DFT results

Within r²SCAN+rVV10, Ge2ZnO2BrCl [No. 2] (remark: doubtful: two programs disagree under rev-vdW-DF2) is found to have a harmonic average of the effective mass of holes over crystal directions of 1.238 m0.

Within r²SCAN, the (10-10) face of Ni5Ir [No. 189] (15.0 Å film) is found to have an E_vac − EF of 4.4 eV.

The (111) face of L12 Cu3Pt (6.4 Å film) was studied in MEAM (force field), where its specific surface energy equals 1.4 J m⁻².

Within r²SCAN+SOC, vanadium incorporated on the tungsten sublattice in W2Ta [No. 139] (1 in 18) is found to have a density of states within about 0.4 eV of the Fermi energy of 0.523 states/eV per atom.

Within HSE, Sc7Y [No. 225] is found to have a density of states within about 0.4 eV of the Fermi energy of 1.429 states/eV per atom.

Within GGA-PBEsol, a neutral H interstitial in Mn2BiTe [P-6m2] (32-atom cell) is found to have a density of states within about 0.4 eV of the Fermi energy of 0.782 states/eV per atom, a near-EF spin polarization of -44.70 %, a net spin magnetisation per cell of 54.54 μ_B and a largest on-site spin moment of 3.487 μ_B.

A neutral N interstitial in MnRhAsO [P4/nmm] (32-atom cell) was studied in DFT-LDA, where its density of states within about 0.4 eV of the Fermi energy equals 0.341 states/eV per atom, its near-EF spin polarization equals 6.13 %, its net spin magnetisation per cell equals 2.614 μ_B and its largest on-site spin moment equals 4.183 μ_B.

Within HSE, a Tl_In center in antiperovskite InSm3N (1 in 8) is found to have a net spin magnetisation per cell of 128.6 μ_B and a largest on-site spin moment of 5.163 μ_B.

Within r²SCAN, MoTi2ZrGe2 [No. 99] is found to have an elastic stiffness coefficient c33 of 302.1 GPa, an elastic stiffness coefficient c44 of 67.66 GPa, a polycrystalline Poisson's ratio ν (Hill average) of 0.304, a longitudinal sound speed in the polycrystalline material of 5.900 km/s, a S-wave velocity of the polycrystalline material of 3.129 km/s and a θD from the mean sound velocity of 407.8 K.

A (010) film of TiCoNi2Al2 (about 12 Å thick (on the ordered crystal's own axes), with Si for the outermost Al) was studied in HSE, where its E_vac − EF equals 5.0 eV.

Within GGA-PBEsol, a Zn_Ag center (13-fold site) in SnAg2 [No. 189] (1 in 18) is found to have a substitutional energy of 0.4 eV.

A sheet of InGeS3 [C2/m] (2 layers) was studied in HISS, where its computed E_gap equals 1.9 eV.